Computed values

crystal	space group	method	remark	effective electron mass mn* in the direction of largest mass [mₑ]
O3 Rh1 Y1	Pnma	r²SCAN	or more	50
In1 Sc1 Se3	Cmc21	r²SCAN+rVV10	or more	50